First-principles data

compound  space group  case  experimental value  functional  remark  work function [eV]
hexagonal Mg<sub>3</sub>Y<sub>3</sub>AgZn<sub>2</sub>  No. 189  (10-10) slab, 12.9 Å film  -  LDA  -  2.6
orthorhombic YPt<sub>4</sub>Ge  No. 51  (001) slab, 13.7 Å film  -  HSE06  -  3.8
tetragonal Hf<sub>3</sub>Ru<sub>2</sub>Ni  No. 123  (110) slab, 9.0 Å film  -  PBEsol  -  4.3
monoclinic Ba<sub>8</sub>AuIn<sub>2</sub>  No. 12  (001) slab, 22.7 Å film  -  r2SCAN  doubtful: the cells may differ in a second way, such as a distortion that only some of them made, so their differences needn't come from the stated change  2.1
hexagonal MgSc<sub>2</sub>N  No. 194  (11-20) slab, 8.0 Å film  -  HSEsol  -  3.3
4H-Ag  P63/mmc  (10-11) surface, 9.0 Å film  Ag (Fm-3m): work function = 4.3 eV (bulk)  r2SCAN+D3(BJ)  doubtful  4.3
Ti<sub>2</sub>MnTe<sub>6</sub>  -  As-for-Te substitution (next to 2 Mn and 1 Ti) in a sheet, 1 in 18  -  mBEEF  doubtful  5.2
rhombohedral MnPt<sub>2</sub>Sn<sub>4</sub>  No. 166  (10-11) slab, 11.1 Å film  -  HSE06  -  4.3
orthorhombic iridium monoboride  No. 62  (100) slab, 11.5 Å film  -  HSE06  -  4.7
tetragonal SrMg<sub>2</sub>Zn<sub>2</sub>  No. 139  (100) slab, 6.6 Å film  -  HSEsol  -  3.2
trigonal Ba<sub>2</sub>Ag<sub>6</sub>In  No. 164  (10-11) slab, 8.2 Å film  -  r2SCAN  -  3.2
tetragonal scandium nickel borocarbide  No. 139  (100) slab, 10.0 Å film  -  PBEsol  -  4.5